Calculated properties

With r²SCAN+rVV10, we obtain for an adatom of N on free-standing monolayer 1T-SnSe2 (remark: the same atoms are lower as another defect; not checked against measurements) an E_f(q = 0), N2 gas reference of 2.81 eV. Calculations on a single Ti adatom on a free-standing WS2 (2H) monolayer at 2% biaxial compression with r²SCAN+rVV10 (remark: the same atoms are lower as another defect; not checked against measurements) yield a neutral formation energy referenced to hcp Ti of 3.03 eV. Calculations on interstitial Al inside the layer in free-standing monolayer 2H-MoSe2 with DFT-HSE06 (remark: the same atoms are lower as another defect; not checked against measurements) yield a defect formation energy in the neutral charge state, with the Al chemical potential set by fcc Al of 3.70 eV. With rev-vdW-DF2, we obtain for Ru_W + H adatom pair in a suspended 2H-WSe2 monolayer (remark: the same atoms are lower as another defect; not checked against measurements) a formation energy when neutral (from hcp Ru, H2 gas and bcc W) of 2.64 eV. With r²SCAN+rVV10, we obtain for a neighbouring Nb_Mo + Cl_S defect pair in a free-standing 2H-MoS2 monolayer (remark: a lower bound, as the guest's own compounds aren't counted; not checked against measurements) a defect formation energy (DFE) for charge state 0 (Mo-rich, Nb source: bcc Nb, Cl source: Cl2 gas) of -2.52 eV and a defect formation energy (DFE) for charge state 0 (S-rich, Nb source: bcc Nb, Cl source: Cl2 gas) of -3.91 eV. With DFT-HSE06, we obtain for S_Se in free-standing puckered monolayer GeSe (remark: not checked against measurements) a formation energy in charge state 0, referenced to the α-S and solid Se elemental phases of -0.06 eV. Calculations on Mg on B's site beside a vacancy of N in free-standing monolayer h-BN with rev-vdW-DF2 (remark: depends on the cell's size; a lower bound, as the guest's own compounds aren't counted; not checked against measurements) yield a neutral defect formation energy under B-rich conditions, with μ_Mg referenced to hcp Mg of 5.15 eV and a neutral defect formation energy under N-rich conditions, with μ_Mg referenced to hcp Mg of 5.15 eV. With r²SCAN+rVV10, we obtain for Fe adatom on free-standing monolayer 2H-MoTe2 (remark: the same atoms are lower as another defect; not checked against measurements) a formation energy of the neutral defect relative to bulk bcc Fe of 3.21 eV.